NH3* dissociation to NH2* and H* on the Ir(111) surface with 1.9 preadsorbed EtCp ligands per nm², 1.61 nm² cell
functional: rev-vdW-DF2
remark: this method missed its lab check on clean surfaces' barriers
intrinsic activation energy of the surface step, from the adsorbed reactant: 1.21 eV
reverse reaction barrier with respect to separately adsorbed products: 0.83 eV

surface reaction Si(CH3)(CHCH2)_ads → SiCHCH2_ads + CH3_ads over Cu(111)
functional: rev-vdW-DF2
remark: this method missed its lab check
intrinsic activation energy of the surface step, from the adsorbed reactant: 1.22 eV

the reaction CH3OH* → CH3* + OH* on Al-terminated γ-TiAl(110)
functional: RPBE//rev-vdW-DF2
remark: may include the slab's own magnetism; the program warned about an electronic state
intrinsic activation energy of the surface step, from the adsorbed reactant: 1.09 eV
apparent activation barrier, referenced to the gas-phase reactant: 0.79 eV

SiI2N(CH3)2(a) → N(CH3)2(a) + SiI2(a) at the Si-terminated Mo3Si(110) surface
functional: r2SCAN+rVV10//rev-vdW-DF2
remark: the same calculation in rev-vdW-DF2 missed its lab check
intrinsic activation energy of the surface step, from the adsorbed reactant: 0.75 eV

decomposition step of surface-bound cyclic CH2CH2CH2CH2CH to cyclic CH2CH2CH2CHCH plus adsorbed H on Ru(10-11)
functional: rev-vdW-DF2
remark: this method missed its lab check
intrinsic activation energy of the surface step, from the adsorbed reactant: 0.11 eV

reaction Ru(acac)2(CO)2* → Ru(acac)(CO)2* + acac* on Ru/Si-terminated CsCl-type RuSi(110), acac: acetylacetonate
functional: RPBE//rev-vdW-DF2
remark: DFT didn't follow the whole path; the reactant is unbound in this method, so this means little
intrinsic activation energy of the surface step, from the adsorbed reactant: 1.29 eV

reaction CN* → C* + N* on Si-terminated PtSi(011) (axes b < a < c)
functional: rev-vdW-DF2
remark: this method missed its lab check; the surface itself rearranges; a much lower path may exist
intrinsic activation energy of the surface step, from the adsorbed reactant: 3.73 eV

CH2CCHCCH* → CHCCHCCH* + H* on Mo(110)
functional: optB88-vdW//rev-vdW-DF2
remark: the same calculation in rev-vdW-DF2 missed its lab check
intrinsic activation energy of the surface step, from the adsorbed reactant: 0.29 eV
apparent activation barrier, referenced to the gas-phase reactant: -5.40 eV